First-principles data

Task: estimate the r²SCAN result for Y3Pd2 [R-3].
Answer: volume 24.5 Å³/atom

Q: What does r²SCAN give for In2Mg3K [P6/mmm, hexagonal]?
A: The volume is 28.5 Å³/atom.